DFT results

Calculations on Si4GeSn3 in P2 (+3% [010] uniaxial strain) with PET-MAD-S 1.6 (machine-learned potential) yield a cell volume per atom of 25.9 Å³ per atom.